First-principles data

We ran harmonic transition-state theory on RPBE//rev-vdW-DF2 on the reaction SiBrCH3* → SiCH3* + Br* on Si/Ti-terminated C54-TiSi2(131) (axes a < b < c) and found that its lg(k_fwd/s⁻¹) at 200 °C is 11.6, its lg(k_fwd/s⁻¹) at 300 °C is 11.7, its lg(k_fwd/s⁻¹) at 400 °C is 11.7 and its log10 of the reverse rate coefficient in s⁻¹ per surface site at 300 °C, for unit coverages of the reacting species is 2.3.
When the reaction Al(EtCp)(CH3)2* → Al(CH3)2* + (EtCp)* on Al/Co-terminated CoAl(110) is calculated with harmonic transition-state theory on r2SCAN+rVV10//rev-vdW-DF2 (remark: the same calculation in rev-vdW-DF2 missed its lab check on barriers; an adsorbate's ring lies on the surface, and has nearly left its metal; the energy of spin polarization is rev-vdW-DF2's; only an estimate, as no saddle converged; the slab's lower magnetic state isn't used), the lg(k_fwd/s⁻¹) at 200 °C is 10.5, the lg(k_fwd/s⁻¹) at 300 °C is 11.1 and the lg(k_fwd/s⁻¹) at 400 °C is 11.6.
We ran harmonic transition-state theory on optB88-vdW//rev-vdW-DF2 on the reaction Al(N(CH3)2)2(Me-amd)* → Al(N(CH3)2)(Me-amd)* + N(CH3)2* on Al-terminated NiAl(100) (Me-amd: N,N'-dimethylacetamidinate) (remark: the same calculation in rev-vdW-DF2 missed its lab check on barriers; the barrier may be far too high, as the path may not begin at the reactant's lowest pose; no saddle, as the path falls straight to the products) and found that its lg(k_fwd/s⁻¹) at 200 °C is 5.4, its lg(k_fwd/s⁻¹) at 300 °C is 6.7, its lg(k_fwd/s⁻¹) at 400 °C is 7.6, its log10 of the reverse rate coefficient in s⁻¹ per surface site at 300 °C, for unit coverages of the reacting species is 6.4 and its log₁₀ of the surface reaction probability per collision from the gas phase at 300 °C is 0.0.
When CHCC(O)CHCHCC* dissociation to CHCCCHCHCC* + O* at the (100) surface of rhodium is calculated with harmonic transition-state theory on optB88-vdW//rev-vdW-DF2 (remark: the same calculation in rev-vdW-DF2 missed its lab check on barriers), the lg(k_fwd/s⁻¹) at 200 °C is 1.0, the lg(k_fwd/s⁻¹) at 300 °C is 3.1, the lg(k_fwd/s⁻¹) at 400 °C is 4.6 and the log10 of the reverse rate coefficient in s⁻¹ per surface site at 300 °C, for unit coverages of the reacting species is 1.3.
We ran harmonic transition-state theory on rev-vdW-DF2 on CH3CH2CH2* → CH3CHCH2* + H* on Si/Ti-terminated Ti5Si3(0001) (remark: this method missed its lab check on barriers; the program warned about an electronic state) and found that its lg(k_fwd/s⁻¹) at 200 °C is 5.4, its lg(k_fwd/s⁻¹) at 300 °C is 6.7, its lg(k_fwd/s⁻¹) at 400 °C is 7.6 and its log10 of the reverse rate coefficient in s⁻¹ per surface site at 300 °C, for unit coverages of the reacting species is -0.5.
When the reaction (CH3)3CNH2* → CH3C(CH2)(CH3)NH2* + H* on Mo(110) precovered with 5.3 I per nm² (1.12 nm² cell) is calculated with harmonic transition-state theory on RPBE//rev-vdW-DF2 (remark: may be too fast, as any rise to the separated fragments isn't counted; the reactant is unbound in this method, so this means little), the lg(k_fwd/s⁻¹) at 200 °C is -0.5, the lg(k_fwd/s⁻¹) at 300 °C is 1.7 and the lg(k_fwd/s⁻¹) at 400 °C is 3.3.
We ran harmonic transition-state theory on optB88-vdW//rev-vdW-DF2 on the reaction HI* + O* → OH* + I* on Mo/Si-terminated tetragonal MoSi2(110) (remark: the same calculation in rev-vdW-DF2 missed its lab check on barriers) and found that its log10(kf/s⁻¹) at 200 °C, per site at unit coverages is 12.6, its log10(kf/s⁻¹) at 300 °C, per site at unit coverages is 12.5, its log10(kf/s⁻¹) at 400 °C, per site at unit coverages is 12.4 and its log10 of the reverse rate coefficient in s⁻¹ per surface site at 300 °C, for unit coverages of the reacting species is 7.0.
We ran harmonic transition-state theory on rev-vdW-DF2 on the reaction Ir(C2H4)2(Cp)* + O* → Ir(cyclo[CCHCHCHCH])(C2H4)2* + OH* on Ir(211) (remark: this method missed its lab check on barriers; an adsorbate's ring lies on the surface, and has nearly left its metal; the barrier may be too low, as DFT didn't follow the whole path; the barrier may be far too high, as the path may not begin at the reactant's lowest pose) and found that its log10(kf/s⁻¹) at 200 °C, per site at unit coverages is -7.3, its log10(kf/s⁻¹) at 300 °C, per site at unit coverages is -3.8, its log10(kf/s⁻¹) at 400 °C, per site at unit coverages is -1.3 and its log10 of the reverse rate coefficient in s⁻¹ per surface site at 300 °C, for unit coverages of the reacting species is -7.8.
We ran harmonic transition-state theory on rev-vdW-DF2 on the reaction SiCl2F* → SiCl2* + F* on Si-terminated ZrSi2(021) (axes c < a < b) (remark: this method missed its lab check on barriers) and found that its lg(k_fwd/s⁻¹) at 200 °C is 3.1, its lg(k_fwd/s⁻¹) at 300 °C is 4.7, its lg(k_fwd/s⁻¹) at 400 °C is 5.8 and its log10 of the reverse rate coefficient in s⁻¹ per surface site at 300 °C, for unit coverages of the reacting species is 3.6.
We ran harmonic transition-state theory on r2SCAN+rVV10//rev-vdW-DF2 on the reaction Al(CH3)2Cl* → Al(CH3)2* + Cl* on Al-terminated RuAl(100) precovered with 2.5 Me-amd per nm² (1.61 nm² cell, Me-amd: N,N'-dimethylacetamidinate) (remark: the same calculation in rev-vdW-DF2 missed its lab check on clean surfaces' barriers; the saddle has no imaginary mode on a rigid slab; the layer rearranges into a higher form than its reference, and a lower one may exist; may be too fast, as any rise to the separated fragments isn't counted) and found that its lg(k_fwd/s⁻¹) at 200 °C is 7.9, its lg(k_fwd/s⁻¹) at 300 °C is 8.8 and its lg(k_fwd/s⁻¹) at 400 °C is 9.4.
When the reaction Ru(C6H6)(chd)* → Ru(C6H6)* + chd* on Ru(10-15) precovered with 11.8 H per nm² (1.69 nm² cell, chd: 1,3-cyclohexadiene) is calculated with harmonic transition-state theory on rev-vdW-DF2 (remark: this method missed its lab check on clean surfaces' barriers; an adsorbate's ring lies on the surface, and has nearly left its metal; DFT didn't follow the whole path; may be too fast, as any rise to the separated fragments isn't counted), the lg(k_fwd/s⁻¹) at 200 °C is 8.9, the lg(k_fwd/s⁻¹) at 300 °C is 9.8 and the lg(k_fwd/s⁻¹) at 400 °C is 10.4.
When the reaction RuF* → Ru* + F* on Ru/Si-terminated CsCl-type RuSi(110) precovered with 14.4 Ru per nm² (supercell area of 0.97 nm²) is calculated with harmonic transition-state theory on rev-vdW-DF2 (remark: this method missed its lab check on clean surfaces' barriers; the surface itself rearranges; the program warned about an electronic state), the lg(k_fwd/s⁻¹) at 200 °C is 5.0, the lg(k_fwd/s⁻¹) at 300 °C is 6.3, the lg(k_fwd/s⁻¹) at 400 °C is 7.2 and the log10 of the reverse rate coefficient in s⁻¹ per surface site at 300 °C, for unit coverages of the reacting species is 5.4.
When the elementary step CH3O* → HCHO* + H* on the N-terminated (10-11) surface of ε-phase TaN is calculated with harmonic transition-state theory on RPBE//rev-vdW-DF2, the lg(k_fwd/s⁻¹) at 200 °C is 1.7, the lg(k_fwd/s⁻¹) at 300 °C is 3.6, the lg(k_fwd/s⁻¹) at 400 °C is 4.9 and the log10 of the reverse rate coefficient in s⁻¹ per surface site at 300 °C, for unit coverages of the reacting species is -1.3.
When the SiHI2–H bond-breaking step SiH2I2* → SiHI2* + H* on Si-terminated Mo3Si(110) with 3.7 PF3 nm⁻² preadsorbed (supercell area of 1.35 nm²) is calculated with harmonic transition-state theory on rev-vdW-DF2 (remark: this method missed its lab check on clean surfaces' barriers; the layer rearranges into a higher form than its reference, and a lower one may exist; the saddle is mainly another motion than the bond's breaking), the lg(k_fwd/s⁻¹) at 200 °C is 12.3, the lg(k_fwd/s⁻¹) at 300 °C is 12.3, the lg(k_fwd/s⁻¹) at 400 °C is 12.3 and the base-10 logarithm of the reaction probability per incident gas molecule at 300 °C, if not blocked by the layer is 0.0.
We ran harmonic transition-state theory on r2SCAN+rVV10//rev-vdW-DF2 on the surface reaction SiH3N(CH3)2(ads) → SiH2N(CH3)2(ads) + H(ads) on Co/Si-terminated CoSi(100) initially covered with CH2CHCH2 at 3.4 per nm² (supercell area of 1.17 nm²) (remark: the same calculation in rev-vdW-DF2 missed its lab check on clean surfaces' barriers; an adsorbed state may be short-lived; it may split as it lands; the barrier may be too high, as the path starts above the reactants' lowest state; the layer rearranges into a higher form than its reference, and a lower one may exist; the slab's lower magnetic state isn't used; may be too fast, as any rise to the separated fragments isn't counted) and found that its lg(k_fwd/s⁻¹) at 200 °C is 8.6, its lg(k_fwd/s⁻¹) at 300 °C is 9.3 and its lg(k_fwd/s⁻¹) at 400 °C is 9.8.
When surface decomposition of CH3OH* to CH2OH* + H* on the Al termination of Ni2Al3(10-11) is calculated with harmonic transition-state theory on rev-vdW-DF2 (remark: this method missed its lab check on barriers), the lg(k_fwd/s⁻¹) at 200 °C is -1.0, the lg(k_fwd/s⁻¹) at 300 °C is 1.2, the lg(k_fwd/s⁻¹) at 400 °C is 2.7, the log10 of the reverse rate coefficient in s⁻¹ per surface site at 300 °C, for unit coverages of the reacting species is -3.4 and the log₁₀ of the surface reaction probability per collision from the gas phase at 300 °C is -7.2.
When the reaction AlH3(N(CH3)3)* → AlH2(N(CH3)3)* + H* on Al/Rh-terminated RhAl(110) precovered with 11.9 F per nm² (supercell area of 1.01 nm²) is calculated with harmonic transition-state theory on r2SCAN+rVV10//rev-vdW-DF2 (remark: the same calculation in rev-vdW-DF2 missed its lab check on clean surfaces' barriers; the surface itself rearranges; the layer rearranges into a lower form than its reference; an adsorbed state may be short-lived; it may split as it lands; the layer has a lower arrangement that the search missed; the saddle has no imaginary mode on a rigid slab; counts from the reactant's rearranged layer; may include a further rebuilding of the surface; the saddle is mainly another motion than the bond's breaking; may be too fast, as any rise to the separated fragments isn't counted), the lg(k_fwd/s⁻¹) at 200 °C is 9.8, the lg(k_fwd/s⁻¹) at 300 °C is 10.2 and the lg(k_fwd/s⁻¹) at 400 °C is 10.5.
When the reaction Hf(MeCp)* → Hf* + (MeCp)* on Hf/N-terminated HfN(100) is calculated with harmonic transition-state theory on optB88-vdW//rev-vdW-DF2 (remark: the same calculation in rev-vdW-DF2 missed its lab check on barriers; DFT didn't follow the whole path), the lg(k_fwd/s⁻¹) at 200 °C is 0.5, the lg(k_fwd/s⁻¹) at 300 °C is 2.6, the lg(k_fwd/s⁻¹) at 400 °C is 4.0 and the log10 of the reverse rate coefficient in s⁻¹ per surface site at 300 °C, for unit coverages of the reacting species is 11.2.
When SiCl4* → SiCl3* + Cl* on Si-terminated NbSi2(10-12) with 13.7 Si/nm² preadsorbed (supercell area of 1.53 nm²) is calculated with harmonic transition-state theory on RPBE//rev-vdW-DF2 (remark: the layer has a lower arrangement that the search missed; may be too fast, as any rise to the separated fragments isn't counted; the reactant is unbound in this method, so this means little), the lg(k_fwd/s⁻¹) at 200 °C is 6.2, the lg(k_fwd/s⁻¹) at 300 °C is 7.2 and the lg(k_fwd/s⁻¹) at 400 °C is 7.9.
We ran harmonic transition-state theory on rev-vdW-DF2 on the reaction Ni(tmeda)Cl2* + SiI3* → Ni(tmeda)Cl* + SiClI3* on Ni/Si-terminated NiSi(010) (axes b < a < c) (tmeda: tetramethylethylenediamine) (remark: this method missed its lab check on barriers; an adsorbate has partly split; the surface itself rearranges; a reactant or product has no intact minimum; further bonds break past the saddle) and found that its log10(kf/s⁻¹) at 200 °C, per site at unit coverages is 5.1, its log10(kf/s⁻¹) at 300 °C, per site at unit coverages is 6.4 and its log10(kf/s⁻¹) at 400 °C, per site at unit coverages is 7.2.
When surface decomposition of SiClI3* to SiClI2* + I* on the Si termination of Mo5Si3(110) is calculated with harmonic transition-state theory on r2SCAN+rVV10//rev-vdW-DF2 (remark: the same calculation in rev-vdW-DF2 missed its lab check on barriers), the lg(k_fwd/s⁻¹) at 200 °C is -1.2, the lg(k_fwd/s⁻¹) at 300 °C is 1.3, the lg(k_fwd/s⁻¹) at 400 °C is 3.0, the log10 of the reverse rate coefficient in s⁻¹ per surface site at 300 °C, for unit coverages of the reacting species is -3.1 and the log₁₀ of the surface reaction probability per collision from the gas phase at 300 °C is 0.0.
When the reaction Zr(MeCp)2* → Zr(cyclo[C(CH3)CHCCHCH])(MeCp)* + H* on Al-terminated D023-ZrAl3(110) is calculated with harmonic transition-state theory on rev-vdW-DF2 (remark: this method missed its lab check on barriers; the barrier may be too low, as DFT didn't follow the whole path), the lg(k_fwd/s⁻¹) at 200 °C is 7.0, the lg(k_fwd/s⁻¹) at 300 °C is 8.1 and the lg(k_fwd/s⁻¹) at 400 °C is 8.9.
We ran harmonic transition-state theory on rev-vdW-DF2 on the surface step CH3NH2* → CH3* + NH2* on aluminum/copper-terminated θ-CuAl2(101) (remark: this method missed its lab check on barriers) and found that its lg(k_fwd/s⁻¹) at 200 °C is -4.1, its lg(k_fwd/s⁻¹) at 300 °C is -1.1, its lg(k_fwd/s⁻¹) at 400 °C is 1.0, its log10 of the reverse rate coefficient in s⁻¹ per surface site at 300 °C, for unit coverages of the reacting species is -8.1 and its log₁₀ of the surface reaction probability per collision from the gas phase at 300 °C is -8.8.
When the elementary step SiF3N(CH3)2* → N(CH3)2* + SiF3* on CoSi2(110) with mixed Co/Si termination is calculated with harmonic transition-state theory on r2SCAN+rVV10//rev-vdW-DF2 (remark: the same calculation in rev-vdW-DF2 missed its lab check on barriers; a lower path, on which other bonds change too, may exist), the lg(k_fwd/s⁻¹) at 200 °C is 5.1, the lg(k_fwd/s⁻¹) at 300 °C is 6.3, the lg(k_fwd/s⁻¹) at 400 °C is 7.2, the log10 of the reverse rate coefficient in s⁻¹ per surface site at 300 °C, for unit coverages of the reacting species is -1.9 and the log₁₀ of the surface reaction probability per collision from the gas phase at 300 °C is -5.5.